PbTi$_4$Ge$_6$MoF$_{32}$ (Pm, monoclinic) / r2SCAN+U+rVV10 / atomic volume 14.8 Å^3/atom